Calculated properties

At the DFT (PBEsol) level, lonsdaleite (C) (P63/mmc) (at 8 GPa) shows a conduction-band effective mass of 0.37 mₑ. In experiments on C (diamond, Fd-3m) at ambient pressure, the electron mass is 0.386 m_e (single crystal, conductivity, time-resolved cyclotron resonance).
At the DFT (PBEsol) level, a sheet of CdI2 (cadmium diiodide) shows an average nearest-neighbour interatomic distance of 2.972 Å, a thickness between the outermost atoms of 3.406 Å, a lattice parameter a of 4.219 Å and a ⟨d⟩ from the I site to its 3 NNs of 2.972 Å.
According to WC, orthorhombic HfZr2VO8 (Amm2, No. 38) (remark: doubtful: it includes the strain energy of another functional's geometry) has an E_form of -3.25 eV/atom.
At the PET-OMat-S+D3(BJ) (machine-learned potential) level, BiSb3Te6 (R3m) (-1.2% uniaxial strain along [1-100]) shows a cell volume per atom of 32.3 Å3/atom.